the reaction RuO(cymene)* → Ru(cymene)* + O* on Ru(10-15) (cymene: p-cymene) was studied in r2SCAN+rVV10//rev-vdW-DF2 (remark: this method puts whole depositions too far uphill; a bond is so stretched that an adsorbate may be little more than its pieces), where its ΔE of reaction with adsorbates at infinite separation equals -0.74 eV.